DFT results

[OFR2] Se6TiZr2 in P-3m1: theoretical gap between filled and empty levels = 0.125 eV
[DFT-PBEsol] NiMn2O4 in Imma, neutral Ni vacancy, 28-atom cell (remark: doubtful: the cell isn't fully relaxed): theoretical gap between filled and empty levels = 0.000 eV
[hybrid DFT (HSE06)] ILiNi2O6 in R3, Ni_{I}[0], 40-atom cell: theoretical gap between filled and empty levels = 1.878 eV, net spin moment of the cell = 3 μB, largest spin moment on one atom = 1.738 μB
[HSE06+D3(BJ)] Sb2Se in P-3m1, V_{Se}[0] (6-fold site), 36-atom cell: theoretical gap between filled and empty levels = 0.000 eV